DFT results

formula & space group & case & method & remark & result \\
\hline
Si2N2O & Cmc21 & O on N's site next to a vacancy of Si, charge -1 & r2SCAN meta-GGA & - & QTAIM charge of a single Si atom 1.2 Å away from the defect centre 3.13 e; QTAIM charge of a single O atom 1.6 Å away from the defect centre -1.61 e; partial charge q from Bader analysis of one N atom 1.8 Å away from the defect center, the lower in signed value of 2 types there -2.27 e; Bader charge on a single N atom at 1.8 Å from the defect centre, the higher of 2 distinct values there -1.47 e; QTAIM charge of a single O atom 2.5 Å away from the defect centre -1.62 e; QTAIM charge of a single N atom 2.7 Å away from the defect centre -2.26 e \\
β-Si₃N₄(0001) termination carrying 6.0 NH₂ + 6.0 NH per nm² & - & Si atom (bonded to 2 H and 2 I, and to N of the surface) of intact adsorbed SiH2I2, at a coverage of 0.67/nm² & r2SCAN on r2SCAN+rVV10 geometries & - & Bader atomic charge q(Si) in the electronic ground state 2.45 e; Bader charge on core-ionised Si, counting the hole's positive charge 1.39 e; adsorbate Bader electron gain in the core-hole state (overstates charge transfer) 0.29 \\
Si-terminated bare CoSi₂(111) surface (outermost trilayer Si-Co-Si) & - & surface Si atom (bonded to H, 3 Co and 2 Si; level with the adsorbate-free surface's top heavy atom) beside reacted H2 (split into 2 × H (on Co and Si)), at a coverage of 0.91/nm² & r2SCAN on r2SCAN+rVV10 geometries & other products may be lower & Bader atomic charge q(Si) in the electronic ground state 0.84 e; Bader charge on core-ionised Si, counting the hole's positive charge -0.19 e \\
Si(111) surface with each outermost Si atom capped by one H atom & - & surface Si atom (bonded to H and 3 Si, and to Mo of the adsorbate; level with the adsorbate-free surface's top heavy atom) beside reacted MoO2Cl2 (split into Cl2MoO (on H and Si) and O (on Si)), at a coverage of 0.87/nm² & r2SCAN on r2SCAN+rVV10 geometries & other products may be lower & Bader atomic charge q(Si) in the electronic ground state 0.33 e; Bader charge on core-ionised Si, counting the hole's positive charge -1.12 e \\